Calculated properties

formula  symmetry  case  method  remark  surface formation energy [J/m2]
RhMg2Ca  #62  (101) facet  DFT (r2SCAN)  -  0.8
La2MoO6  I41/acd  (102) surface  DFT (r2SCAN)  -  0.8
Gd3Pd6Al2  Im-3m  (211) surface  DFT (r2SCAN)  -  1.5
Ti8C5  #166  (01-15) facet  DFT (r2SCAN)  -  2.5
Pb16FeZr15O48  P1  (11-1) surface  DFT (r2SCAN)  -  1.1
NaSrFeF6  P212121  (101) surface  r²SCAN+U  perhaps lowered by a distortion  0.5
Ga2CuAgTe2Se2  #5  (001) facet  r²SCAN+rVV10  -  0.6
LiMgPd2  Fm-3m  (110) surface  DFT (r2SCAN)  -  1.2
Hg3Tl2Se4  #15  (101) facet  r²SCAN+rVV10  -  0.4
InPtSr  #62  (101) facet  DFT (r2SCAN)  -  0.7
SmTiGe  I4/mmm  (001) surface  DFT (r2SCAN)  -  0.7
CuSr2O2Se  #123  (111) facet  DFT (r2SCAN)  -  0.9
Nb4MoSn2Si  I4/mcm  (001) surface  DFT (r2SCAN)  -  1.9
Hf2Co2Zn  Immm  (001) surface  DFT (r2SCAN)  -  2.2
B2 RhMg  -  (210) facet  DFT (r2SCAN)  -  1.9
Sn7Be8ZrAs16  #82  (100) facet  DFT (r2SCAN)  -  0.8
Y5Ge3  P63/mcm  (0001) surface  DFT (r2SCAN)  -  1.2
YInO3  Pnma  (110) surface  DFT (r2SCAN)  -  1.5
ZnIrTi  #164  (01-11) facet  DFT (r2SCAN)  -  2.0
MgRh2Si  Fm-3m  (331) surface  DFT (r2SCAN)  -  1.6
SnZnNi  #216  (331) facet, non-spin-polarized  DFT (r2SCAN)  -  1.2
Zn4Mg6Ba  #187  (20-21) facet  DFT (r2SCAN)  -  0.8
Al16Rh7Zr6  #225  (210) facet  DFT (r2SCAN)  -  2.0
YRhGa  Pnma  (201) surface  DFT (r2SCAN)  -  1.5
ZrSc4N5  #139  (110) facet  DFT (r2SCAN)  -  1.4
cesium osmiamate (CsOsO3N)  #62  (110) facet  DFT (r2SCAN)  -  0.2
SrLaInO4  Pnma  (001) surface  DFT (r2SCAN)  -  1.0
Zr27PTe26  P-6m2  (11-21) surface  DFT (r2SCAN)  -  1.2
AlFe6Ge  #166  (01-18) facet  DFT (r2SCAN)  -  1.9
BaTi4O9  Pmmn  (012) surface  r²SCAN+U  -  0.8
NiY2BaO5  #71  (015) facet  DFT (r2SCAN)  -  1.1
Zn4Pt  #87  (231) facet  DFT (r2SCAN)  -  1.1